DFT results

formula; space group; system; functional; remark; energy of formation [eV]
P1 Pd1 Sr1; P-6m2, #187; neutral Sr vacancy, 24-site supercell, all Δμ = 0 relative to the elemental phases; HSE; doubtful: it includes the strain energy of another functional's geometry; 4.47
Pt3 Se8 V1; P2/m, #10; neutral Pt-on-Se antisite (site 1 of 4), 24-site supercell, all Δμ = 0 relative to the elemental phases; r2SCAN+rVV10; doubtful: it includes the strain energy of another functional's geometry; 1.47
Mo9 Ni1 Si6; C2, #5; neutral Si-on-Mo antisite (15-fold site), 32-site supercell, all Δμ = 0 relative to the elemental phases; MACE-MPA-0 (machine-learned potential); -; 1.18
Ag4 Al3 Ca2 Zn1; P-4m2, #115; neutral Ag vacancy (site 3 of 3), 30-site supercell, all Δμ = 0 relative to the elemental phases; GGA-PBEsol; -; 1.01
As1 Pd2 Sc5; Fmmm, #69; neutral native Sc interstitial, 32-site supercell, all Δμ = 0 relative to the elemental phases; HSE; doubtful: it includes the strain energy of another functional's geometry; 3.33
As1 In6 N5; P3m1, #156; neutral In vacancy (site 2 of 6), 36-site supercell, all Δμ = 0 relative to the elemental phases; HSE; doubtful: it includes the strain energy of another functional's geometry; -0.02
Hf3Co2Zn3; P31m; neutral N interstitial, 24-atom cell, from the pure elements; TM; doubtful: it includes the strain energy of another functional's geometry; -0.80
Ba3 O9 Sn1 Ti2; Cmm2, #35; neutral Sn-on-Ti antisite, 30-site supercell, all Δμ = 0 relative to the elemental phases; r2SCAN+D3(BJ)-ATM; -; 4.75
Au3 In1 Sc2; P-3m1, #164; neutral In-on-Sc antisite (next to 8 Au, 3 In and 3 Sc), 36-site supercell, all Δμ = 0 relative to the elemental phases; MACE-MPA-0 (machine-learned potential); -; 1.57
Ge5 Sn1; P21, #4; neutral H interstitial defect, 24-atom supercell, Sn-rich conditions; LDA; doubtful: it includes the strain energy of another functional's geometry; 0.43
Ge8 S3 Te5; Pm, #6; neutral Ge-on-S antisite (site 1 of 3), 32-site supercell, all Δμ = 0 relative to the elemental phases; GGA-PBEsol; -; 1.38
MgZn5O6; P-4m2; neutral O interstitial, 48-atom cell, from the pure elements; GGA-PBEsol; -; 1.73
Fe2 Hf3 Ni1; P4/mmm, #123; neutral Ni vacancy, 24-site supercell, all Δμ = 0 relative to the elemental phases; MACE-MPA-0 (machine-learned potential); -; 1.61
Mo1 Se1 Te3 Ti1; P-1, #2; neutral Se vacancy, 24-site supercell, all Δμ = 0 relative to the elemental phases; SevenNet-l3i5 (machine-learned potential); doubtful: it includes the strain energy of another functional's geometry; 2.43
C7 Hf3 Nb3 Ti1; Cm, #8; neutral C vacancy (site 3 of 7), 42-site supercell, all Δμ = 0 relative to the elemental phases; HSE; doubtful: it includes the strain energy of another functional's geometry; 0.14
1:2 ordered perovskite Ba3CoTa2O9; -; neutral Ba vacancy (site 1 of 2), 30-site supercell, all Δμ = 0 relative to the elemental phases; HSE; doubtful: it includes the strain energy of another functional's geometry; 7.65